Computed values

CaPdO3 [Cmcm] by r²SCAN → θ_D from elastic constants 561.5 K
K2MgSnS4 [I-42m] by GAM → θ_D from elastic constants 245.6 K
AsCaP [Pm] by MACE-MPA-0 (machine-learned potential) → θ_D from elastic constants 306.3 K
K2Cd2STeSe [Cm] by r²SCAN → θ_D from elastic constants 157.0 K
Mg₂SeTe [R-3m] by PBEsol → θ_D from elastic constants 331.0 K
GaIn₄P₄Sb [Imm2] by PBEsol → θ_D from elastic constants 274.6 K
Ni₅Pd₃ [Cmmm] by MACE-MPA-0 (machine-learned potential) → θ_D from elastic constants 395.6 K
CoNbSi₂Ti [C2/m] by PET-OMat-S (machine-learned potential) → θ_D from elastic constants 550.1 K